DFT results

According to r2SCAN, Zn₂Fe₅V₃ in R3m, No. 160 has a maximum local magnetic moment of 2.69 μB, a saturation magnetisation μ_0M_s of 0.00 T and an absolute value of the spin polarization at EF of 0.00 %.

According to r2SCAN, TiSrO in P2/c, No. 13 has a maximum local magnetic moment of 0.68 μB, a saturation magnetisation μ_0M_s of 0.00 T, an absolute value of the spin polarization at EF of 0.00 % and an energy by which FM order is favored over the best competing order of -18 meV per magnetic atom.

At the r²SCAN+rVV10 level, SnCr₂Se₅ in P-6m2, No. 187 shows a maximum local magnetic moment of 2.94 μB, a saturation magnetisation μ_0M_s of 0.00 T and an energy by which FM order is favored over the best competing order of -3 meV per magnetic atom.

At the r2SCAN level, Mg4Ti3VN8 in R-3m shows a maximum local magnetic moment of 0.70 μB, a saturation magnetisation μ_0M_s of 0.00 T, an absolute value of the spin polarization at EF of 0.00 % and an energy by which FM order is favored over the best competing order of -7 meV per magnetic atom.

At the r2SCAN level, InCuCo₂MnSi in P4mm, No. 99 (remark: the magnetic order is undecided) shows a maximum local magnetic moment of 3.43 μB, a saturation magnetisation μ_0M_s of 0.72 T, an absolute value of the spin polarization at EF of 51 % and an energy by which FM order is favored over the best competing order of 0.0 meV per magnetic atom.

According to r²SCAN+U+rVV10, FeAgRb₂Cl₆ in I4/m, No. 87 has a maximum local magnetic moment of 4.00 μB, a saturation magnetisation μ_0M_s of 0.00 T and an energy by which FM order is favored over the best competing order of -50 meV per magnetic atom.

At the r2SCAN level, Gd₂Sr₂O₅ in P-3m1, No. 164 shows a maximum local magnetic moment of 6.83 μB, a saturation magnetisation μ_0M_s of 0.00 T and an energy by which FM order is favored over the best competing order of -5 meV per magnetic atom.

According to r²SCAN+rVV10, IrRuO₅ in C2/m, No. 12 has a maximum local magnetic moment of 0.90 μB, a saturation magnetisation μ_0M_s of 0.00 T and an absolute value of the spin polarization at EF of 0.00 %.

According to r2SCAN, V₃Se₄ in P6₃/m, No. 176 has a maximum local magnetic moment of 1.92 μB, a saturation magnetisation μ_0M_s of 0.00 T, an absolute value of the spin polarization at EF of 0.00 % and an energy by which FM order is favored over the best competing order of -58 meV per magnetic atom.

According to r²SCAN+U+rVV10, VZn₃O₅ in Pmn2₁, No. 31 (remark: the magnetic order is undecided) has a maximum local magnetic moment of 0.75 μB, a saturation magnetisation μ_0M_s of 0.00 T and an energy by which FM order is favored over the best competing order of 0.0 meV per magnetic atom.

At the r2SCAN level, Ni₂Mn₂SiSb in I-42d, No. 122 shows a maximum local magnetic moment of 3.58 μB, a saturation magnetisation μ_0M_s of 0.92 T, an absolute value of the spin polarization at EF of 39 % and an energy by which FM order is favored over the best competing order of 180.4 meV per magnetic atom.

According to r2SCAN, Ga₅CrNb₁₂C₆ in P-62m, No. 189 has a maximum local magnetic moment of 3.37 μB, a saturation magnetisation μ_0M_s of 0.00 T, an absolute value of the spin polarization at EF of 0.00 % and an energy by which FM order is favored over the best competing order of -22 meV per magnetic atom.

According to r²SCAN+rVV10, CsV2Se2 in I4/mmm has a maximum local magnetic moment of 1.44 μB, a saturation magnetisation μ_0M_s of 0.00 T, an absolute value of the spin polarization at EF of 0.00 % and an energy by which FM order is favored over the best competing order of -64 meV per magnetic atom.

At the r2SCAN level, Al₂Cr₃V in P4mm, No. 99 shows a maximum local magnetic moment of 2.47 μB, a saturation magnetisation μ_0M_s of 0.06 T and an absolute value of the spin polarization at EF of 33 %.

According to r²SCAN+U, MoTa₂O₇ in Cm, No. 8 (remark: the magnetic order is undecided) has a maximum local magnetic moment of 1.09 μB, a saturation magnetisation μ_0M_s of 0.06 T and an energy by which FM order is favored over the best competing order of -14 meV per magnetic atom.

At the r²SCAN+U level, V₃LaO₆ in P2₁/c, No. 14 shows a maximum local magnetic moment of 1.55 μB and an energy by which FM order is favored over the best competing order of -8 meV per magnetic atom.

At the r2SCAN level, La2FeNiSi2 in Pccm shows a maximum local magnetic moment of 2.09 μB, a saturation magnetisation μ_0M_s of 0.00 T, an absolute value of the spin polarization at EF of 0.00 % and an energy by which FM order is favored over the best competing order of -121 meV per magnetic atom.

At the r²SCAN+U level, Os₂Mn₂O₇ in I4₁22, No. 98 shows a maximum local magnetic moment of 4.24 μB, a saturation magnetisation μ_0M_s of 0.00 T and an energy by which FM order is favored over the best competing order of -124 meV per magnetic atom.

At the r2SCAN level, SnIrCo₂ in I4/mmm, No. 139 shows a maximum local magnetic moment of 1.87 μB, a saturation magnetisation μ_0M_s of 0.00 T, an absolute value of the spin polarization at EF of 0.00 % and an energy by which FM order is favored over the best competing order of -45 meV per magnetic atom.

At the r²SCAN+rVV10 level, Cr₂Si in Pnma, No. 62 shows a maximum local magnetic moment of 2.72 μB, a saturation magnetisation μ_0M_s of 0.01 T and an absolute value of the spin polarization at EF of 60 %.

According to PBEsol, NbMnN in P4/nmm, No. 129 has a maximum local magnetic moment of 0.92 μB, a saturation magnetisation μ_0M_s of 0.00 T, an absolute value of the spin polarization at EF of 0.00 % and an energy by which FM order is favored over the best competing order of -7 meV per magnetic atom.

According to r2SCAN, RuCsClO₆ in P-1, No. 2 (remark: the magnetic order is undecided) has a maximum local magnetic moment of 0.20 μB, a saturation magnetisation μ_0M_s of 0.02 T, an absolute value of the spin polarization at EF of 91 % and an energy by which FM order is favored over the best competing order of 0.0 meV per magnetic atom.

According to r2SCAN, PtAs₂O₆ in P-31m, No. 162 has a maximum local magnetic moment of 1.26 μB, a saturation magnetisation μ_0M_s of 0.00 T and an energy by which FM order is favored over the best competing order of -62 meV per magnetic atom.

According to r2SCAN, TaZnN₂ in P6₃mc, No. 186 (remark: the magnetic order is undecided) has a maximum local magnetic moment of 0.23 μB, a saturation magnetisation μ_0M_s of 0.19 T, an absolute value of the spin polarization at EF of 72 % and an energy by which FM order is favored over the best competing order of 1 meV per magnetic atom.